[r²SCAN+rVV10] freestanding (11-20)-oriented film of wurtzite AlN (P63mc, 12 cation layers thick), clean slab (remark: this method missed its lab check): interlayer relaxation between cation layers 1 and 2 relative to the bulk (numbered from the surface, averaged over both faces) = -15.0 %, interlayer relaxation between cation layers 2 and 3 relative to the bulk (numbered from the surface, averaged over both faces) = 3.9 %, interlayer relaxation between cation layers 3 and 4 relative to the bulk (numbered from the surface, averaged over both faces) = -0.9 %, interlayer relaxation between cation layers 4 and 5 relative to the bulk (numbered from the surface, averaged over both faces) = 0.4 %, interlayer relaxation between cation layers 5 and 6 relative to the bulk (numbered from the surface, averaged over both faces) = -0.1 %, interlayer relaxation between cation layers 6 and 7 relative to the bulk (numbered from the surface, averaged over both faces) = 0.1 %
[r²SCAN+rVV10] H-terminated Si(100)-(2×1) (one H per dimer atom), band of the skeletal bend at N bonded to two C and Hf (mixed with the skeletal bend at Hf bonded to five C, two N and Si; motion of the slab's own bonds; 2 modes per cell) at the reacting site after the step Si-H* + HfCp(NMe2)3 → Si-Hf(C5H5)(NMe2)2* + HNMe2, lateral cell size 1.2 nm² (remark: the product may have lower forms; less sure, as it couples to atoms that were held): harmonic vibrational frequency (intensity-weighted average) = 333 cm⁻¹, harmonic frequency with H replaced by D = 289 cm⁻¹
[scalar-relativistic CCSD(T)] pair of neutral Ir and Au atoms in vacuum, zero of energy at infinitely separated atoms, lowest electronic state obtained (remark: not checked against measurements; lacks spin-orbit coupling, which matters here): energy relative to the separated atoms at R = 1.2 Å = 131.7 eV, energy relative to the separated atoms at R = 1.3 Å = 84.23 eV, energy relative to the separated atoms at R = 1.4 Å = 53.46 eV, energy relative to the separated atoms at R = 1.5 Å = 33.57 eV, energy relative to the separated atoms at R = 2 Å = 1.176 eV, energy relative to the separated atoms at R = 2.2 Å = -1.273 eV
[RPBE] W-for-Ni substitution at the Σ5 (310)[001] symmetric tilt grain boundary in NiAl of CsCl type, solute concentration at the boundary of 1 atom/0.78 nm² (remark: not checked against measurements): Rice-Wang change in work of separation per solute atom, solute left in its as-cleaved position (negative if embrittling) = 1.26 eV
[r²SCAN+rVV10] Pb (single atom) / free-standing pristine 1L 1T-HfS2, adsorption geometry, 48-atom sheet under periodic boundary conditions (remark: the spin state depends on the k-mesh): HOMO energy relative to the vacuum level on the atom's side = -4.42 eV, lowest unoccupied eigenvalue aligned to the electrostatic vacuum potential on the atom's side = -4.32 eV
[rev-vdW-DF2] Mo(CO)6* dissociation into Mo(CO)5* and CO* on O-precovered Mo(110) (4.6 O/nm²), simulation cell of 1.75 nm² in the surface plane (remark: this method missed its lab check on clean surfaces' barriers): forward barrier Ea,fwd, referenced to the adsorbed reactant = 0.31 eV, apparent activation barrier, referenced to the gas-phase reactant = -3.89 eV, change in transition-state energy from the clean surface, with both energies relative to the gas = 0.72 eV
[r²SCAN+rVV10] a 3-atom Ni cluster on graphene, unreacted with the surface (remark: this method missed its lab check): energy of the heaped or upright form less the flat-lying form = -0.52 eV
[PBEsol ΔSCF on r²SCAN+rVV10 geometries] non-crystalline SiO2 carrying 4.1 Si-CH3 terminations per nm² of surface, Cl atom (bonded to Si of the surface) of reacted BCl3 (split into CH3BCl2 (with CH3 from the slab, with no bond to the surface) and Cl (on Si)), surface coverage 0.69 nm⁻² (remark: not checked against measurements; one small patch, and a learned potential made the glass; other products may be lower): chemical shift ΔEb of the chlorine 2p3/2 binding energy relative to chlorine bonded to boron in BCl3 vapour = -2.03 eV
[PBE0-D3(BJ)//ωB97X-D3(BJ)] gas-phase dissociative electron attachment e⁻ + SnH2(NMe2) → SnH(NMe2)⁻ + H (remark: not checked against measurements): thermochemical threshold Eth(0 K) = 0.84 eV
[r²SCAN+rVV10] (0001) face of β-Si3N4, starting from 6.0 F nm⁻² and 6.0 NH nm⁻², following replacement of 4.0 N nm⁻² at a ratio of 3 F per N, lateral cell area of 1.50 nm² (remark: a rebuilt layer, which a real surface needn't reach): q_Si from Bader analysis before modification, averaged over surface Si that will bond to 1 added F = 3.24 e, final-state mean Bader charge of surface silicon bonded to 1 added F = 3.28 e, average backbond length to N before the modification for surface Si bound to 1 of the added F (intact backbonds only) = 1.729 angstrom, mean bond distance from surface Si carrying 1 added F to its back-bonded N neighbors, intact bonds, after modification = 1.713 angstrom
[r²SCAN+rVV10 on r²SCAN geometries] extra Sr atom in organosilicate glass (SiCOH), CH2 bridge fraction 25%, defect charge +2, ensemble average over cells (remark: not checked against measurements; the glass is a bond-switching model): activation barrier for moving 10 Å from the ground-state site = 1.50 eV
[r²SCAN+rVV10] amorphous organosilicate dielectric (SiCOH) averaging 0.67 methyl groups per silicon atom (simulated as Si27C18O45H54), reaction Si-O + H2 → Si-H + H-O of one molecule with one Si-O bond, scission of a representative 1.64 Å bond, with 3 O and 1 C around the attacked silicon and 2 Si subtending 134° at the leaving oxygen (remark: barely checked against measurements; the glass is a bond-switching model; probably about 0.2 eV too low, to judge by coupled cluster on molecules): TS energy (relative to the isolated molecule and bare glass) = 2.72 eV, energy barrier relative to the most stable pre-reaction complex at the bond = 2.80 eV
[r2SCAN] MgO [Fm-3m], vacancy of O next to a vacancy of O, in its lowest form at each charge (remark: the pair may not be bound; a doubtful electronic state; not checked against measurements): relaxation volume (charge state +2, electron reservoir at the VBM) = 7.1 Å³, relaxation volume in charge state +2 with the Fermi level at the conduction band minimum = 26.7 Å³, minimum dE_f/dε over defect orientations for biaxial tensile strain in the (001) plane, q = +2, EF at the VBM = -103 meV/%, upper bound over defect orientations of the formation energy change per unit tensile biaxial strain in the (001) plane, charge +2, Fermi level at VBM = -102 meV/%, minimum ∂E_form/∂ε over orientations, uniaxial tension along [110] with lateral relaxation, charge state +2, Fermi level at Ev = -54 meV/%, upper limit over orientations of the formation energy vs. tensile strain slope, uniaxial stress along [110], charge +2, Fermi energy at the valence band edge = -43 meV/%
[DD-PBE0] a-InGaZnO (In:Ga:Zn = 2:2:1) with one O atom replaced by N, on a host O site, original nearest neighbours Ga (1.83 Å), Ga (1.99 Å) and In (2.14 Å) (remark: a learned potential made the glass; not checked against measurements, and a related check on crystals missed; one site in one model): (+/-) defect level below the bottom of the conduction band = 1.36 eV, (+/-) defect level above the top of the valence band = 2.01 eV
[PBEsol] copper (Cu), Sc_Cu center (remark: this method missed its lab check): diagonal component of the isotropic elastic dipole tensor, P11 = P22 = P33 (positive for lattice expansion) = 9.2 eV
[r2SCAN] wurtzite Al0.67Sc0.33N with 4.17% Be on the cation sublattice and 4.17% O on the anion sublattice, fully relaxed, single Al30Sc16Be2N46O2 SQS (remark: the same calculation in r2SCAN+rVV10 missed its lab check): electronic dielectric constant in the basal plane = 4.88, optical dielectric constant along the c-axis = 5.12
[RPBE] Cl-decorated bcc Mo(110)/fcc Cu(111) interface (7.8 Cl atoms per nm²), from bottom to top, interface supercell of 11:14 surface cells, strain no more than 1.7%, close-packed rows 4° off those of the crystal before (remark: the same calculation in r2SCAN missed its lab check; an idealized interface): minimum work of separation = 0.43 J/m²
[PBE0-D3(BJ)] gaseous SbH2(NHtBu): shortest center-to-ligand Sb-H distance = 1.712 angstrom, maximum centre–ligand Sb–H bond distance = 1.724 angstrom, coordination bond length Sb-N, central atom to ligand = 2.027 angstrom, IAO partial charge of the central Sb atom = 0.58 e, net Bader charge on the Sb center = 1.20 e
[HSE06] zinc-blende BP [F-43m], W on B's site, charge +1, 2 unpaired electrons (remark: from a small supercell, whose images affect the defect strongly): direction-independent on-site spring constant k of tungsten = 26.9 eV/Å²
[r²SCAN+rVV10] CF4 adsorbed on the bare (0001) facet of Co, non-dissociative adsorption, θ = 1.19 nm⁻²: minimum nonbonded F(ads)···Co(surf) distance = 3.24 angstrom, maximum adsorption-induced C–F bond length change = -0.002 angstrom
[PBE0-D3(BJ)//ωB97X-D3(BJ)] gaseous W(CO)2, name: dicarbonyltungsten (remark: not checked against measurements; a ground state's spin is unsure): adiabatic ionization energy = 7.36 eV
[rev-vdW-DF2] hydroxylated (-111) surface of monoclinic HfO2 with 2.3 terminal OH/nm² and 2.3 bridging OH/nm², band of the Hf-O stretch of O bonded to C and Hf (mixed with the antisymmetric Hf-O stretch of O bonded to C and two Hf; one mode per cell) at the reacting site after the step O-H* + Hf(OMe)4 → O-Hf(OMe)3* + MeOH, lateral cell size 1.3 nm² (remark: the product may have lower forms): ⟨d⟩ of the stretching bonds = 1.943 angstrom
[rev-vdW-DF2] reaction IrCp(CO)2(g) + 9/4 H2(g) → Ir(s) + 3/4 CpH(g) + 2 CO(g) + 5/4 CH4(g) (remark: this method missed its lab check, putting depositions too far uphill): ΔE_elec of reaction = -0.33 eV, Gibbs reaction energy at 200 °C, all gases at 1 bar each = -0.79 eV, Gibbs reaction energy at 300 °C, all gases at 1 bar each = -0.94 eV, Gibbs reaction energy at 400 °C, all gases at 1 bar each = -1.07 eV
[ωB97M-V/C-PCM//B3LYP-D4] Si–C bond scission by water in the low-k SiOCH cluster model SiF3–CH3 under aqueous conditions, +2 explicit H2O, pure H2O, associative (remark: this method missed its lab check): free energy of the pre-reaction complex with respect to the isolated reactants at 25 °C = 29.0 kJ mol⁻¹, Gibbs free energy change at 25 °C from the separated reactants to transition state 1 (Si-O bond-forming step) = 31.3 kJ mol⁻¹, G(first intermediate, adduct) − G(separated reactants) at 25 °C = 26.9 kJ mol⁻¹, G(TS2) − G(separated reactants) for H transfer at 25 °C = 52.8 kJ mol⁻¹, ΔG(separated reactants → adduct Int2) at 25 °C = 54.5 kJ mol⁻¹, Gibbs energy of the third transition state relative to the separated reactants (Si-C breaks and 2 H transfers, 25 °C) = 162.2 kJ/mol
[harmonic transition-state theory on rev-vdW-DF2] RuO3(ads) → RuO2(ads) + O(ads) on Ru(0001) at a CO precoverage of 7.9 nm⁻², simulation cell of 1.02 nm² in the surface plane (remark: this method missed its lab check on clean surfaces' barriers): log10 of the rate constant of the forward reaction in s⁻¹ at 200 °C = 13.0, log10 of the rate constant of the forward reaction in s⁻¹ at 300 °C = 13.1, log10 of the rate constant of the forward reaction in s⁻¹ at 400 °C = 13.1, log10(k_rev/s⁻¹) at 300 °C, per site at unit coverages = 4.5
[r2SCAN] asymmetric Σ3 [1-10] tilt grain boundary with (77-5)/(-1 -1 11) boundary planes in fcc Au (remark: this method missed its lab check): grain boundary energy per unit area = 0.28 J/m², excess volume divided by interface area, δV = 0.25 angstrom
[ωB97M-V/SMD//B3LYP-D4] third transition state in the aqueous cleavage of the Si-N bond of Si(OH)3-NHSiH3 (a cluster model of silicon nitride) by OH⁻ with N(CH3)4⁺, 3 further explicit waters, etchant at 1 mol/L, its parts already together, associative path; at this point: Si-N breaks and H transfer: Si–N(leaving group) Wiberg bond index = 0.21, intrinsic atomic orbital (IAO) charge on the Si center = 1.87 e, q_IAO(leaving N) = -0.96 e
[r²SCAN + T-matrix and Boltzmann transport] diamond-cubic Ge [Fd-3m], Zn on Ge's site, charge -2, no free-carrier scattering, 1e20 defects/cm³ (remark: this method missed its lab check on dopants that give free carriers): κ_lat at 300 K with the defects modeled as pure mass disorder = 60.2 W/m-K, phonon thermal conductivity at 300 K with defect-induced force-constant changes but no mass difference = 45.9 W/m-K
[HSE06] corundum (alumina), Co_i center, spin state with total moment 0 μB for defect charge +3 and 1 μB for defect charge +2, metastable form of the defect at charge +2 (remark: such energies were too low in their lab check): vertical emission energy for radiative electron capture at charge state +3 = 4.31 eV, vertical absorption energy for exciting an electron from the defect at charge +2 to the conduction band = 7.41 eV, vertical luminescence energy for valence-band hole capture, initial defect charge +2 = 0.70 eV, vertical optical ionization energy, hole to the valence band, initial charge state +3 = 3.80 eV
[LAK] oxygen vacancy in TiN(001)/m-HfO2(010)/TiN(001) stack with 3.7 extra O atoms per nm², within the monoclinic HfO2 layer, d = 7.0 Å from the electrode's outermost plane, interface 1, 4 Hf neighbours, 9.4×10¹³ cm^-2 (remark: one site in one model; includes a wider rearrangement of the stack; a lone defect's would differ; not checked against measurements): E^f at EF of the metal electrode, vs. O2 molecules = 6.50 eV, E(O in the electrode on an inner N site, that N displaced towards or into the interface) − E(O at this site) = 7.76 eV, O scavenging energy, site to pre-existing electrode N vacancy (negative if favorable) = 2.31 eV, relocation energy of oxygen from this site to the nearest interface (negative if favorable) = 4.22 eV
[r2SCAN] aluminum antimonide (AlSb), In_Al center, neutral charge state: off-center displacement of In = 0.01 angstrom
[PBEsol] (Ca, Si) co-doped layered hexagonal AlN with 8.33% Ca and 8.33% Si on the cation sites, layers held flat, fully relaxed, single Al40Ca4Si4N48 SQS (remark: not checked against measurements): a-axis lattice parameter = 3.351 angstrom, unit-cell parameter c = 4.181 angstrom